BaSr5TiO8 in P1, no. 1, small pair separation; HSE06; shortest Ba···Ba pair distance d_min: 3.610 Å